DFT results

NiPd4Ag3 in Fmmm
functional: EAM (force field)
transverse sound velocity v_t of the polycrystalline aggregate: 1.913 km/s
Debye characteristic temperature from elastic data: 260.0 K

HfZr3Mo2Ge4 in Amm2
functional: PET-OMat-S (machine-learned potential)
transverse sound velocity v_t of the polycrystalline aggregate: 3.264 km/s
Debye characteristic temperature from elastic data: 411.9 K

Mg2ZnHgSSe3 in Pm
functional: MACE-MPA-0 (machine-learned potential)
transverse sound velocity v_t of the polycrystalline aggregate: 1.924 km/s
Debye characteristic temperature from elastic data: 216.5 K

Be2Mg4TeSe2S3 in Cm
functional: PET-OMAD-S (machine-learned potential)
transverse sound velocity v_t of the polycrystalline aggregate: 2.435 km/s
Debye characteristic temperature from elastic data: 290.2 K